Simulation summary

- AgZrSnS₄ (Imma): r2SCAN interband ε2 (3 eV) 6.7, interband ε2 (5 eV) 8.4
- Ag2Au2In (C2/m): r2SCAN interband ε2 (3 eV) 5.5, interband ε2 (5 eV) 3.7
- In₈Bi (I4/mmm): r2SCAN interband ε2 (0.5 eV) 130, interband ε2 (0.75 eV) 75, interband ε2 (1 eV) 65, interband ε2 (1.25 eV) 40, interband ε2 (1.5 eV) 33, interband ε2 (2 eV) 19
- Ti₂NbPd₈ (C2/m): r2SCAN interband ε2 (0.5 eV) 53, interband ε2 (0.75 eV) 50, interband ε2 (1 eV) 35, interband ε2 (1.25 eV) 31, interband ε2 (1.5 eV) 29, interband ε2 (2 eV) 31
- Zr₄SiAs (P4/mcc): r2SCAN interband ε2 (0.5 eV) 51, interband ε2 (0.75 eV) 37, interband ε2 (1 eV) 33, interband ε2 (1.25 eV) 31, interband ε2 (1.5 eV) 24, interband ε2 (2 eV) 21
- Mo2Ru5AlB2 (P4/mbm): r2SCAN interband ε2 (3 eV) 24, interband ε2 (5 eV) 12
- La₂Rh₃Si₅ (Ibam): r2SCAN interband ε2 (0.5 eV) 64, interband ε2 (0.75 eV) 43, interband ε2 (1 eV) 30, interband ε2 (1.25 eV) 23, interband ε2 (1.5 eV) 17, interband ε2 (2 eV) 13
- MgPt7Sn2P2 (I4/mmm): r2SCAN interband ε2 (0.5 eV) 82, interband ε2 (0.75 eV) 72, interband ε2 (1 eV) 39, interband ε2 (1.25 eV) 27, interband ε2 (1.5 eV) 25, interband ε2 (2 eV) 27
- Y₂Ni₁₂P₇ (P3̄): r2SCAN interband ε2 (0.5 eV) 64, interband ε2 (0.75 eV) 42, interband ε2 (1 eV) 37, interband ε2 (1.25 eV) 30, interband ε2 (1.5 eV) 21, interband ε2 (2 eV) 15
- Cu₇GaSi₂ (I4/mmm): r2SCAN interband ε2 (3 eV) 6.6, interband ε2 (5 eV) 7.1
- Pd₈Bi₂Se (Immm): r2SCAN interband ε2 (3 eV) 12, interband ε2 (5 eV) 6.4
- V₂W₅ (C2/m): r2SCAN interband ε2 (3 eV) 23, interband ε2 (5 eV) 22
- Ba₂Pd₄Sb₃P (P4̄m2): r2SCAN interband ε2 (3 eV) 7.1, interband ε2 (5 eV) 7.4
- FeRh₄AgGa₂ (P4/mmm): r2SCAN interband ε2 (3 eV) 16, interband ε2 (5 eV) 7.0
- Rh2Ir2Cu (P-3m1): r2SCAN interband ε2 (0.5 eV) 149, interband ε2 (0.75 eV) 110, interband ε2 (1 eV) 87, interband ε2 (1.25 eV) 63, interband ε2 (1.5 eV) 41, interband ε2 (2 eV) 28
- Ca₃InBi₂N (Immm): r2SCAN+rVV10 interband ε2 (3 eV) 20, interband ε2 (5 eV) 7.3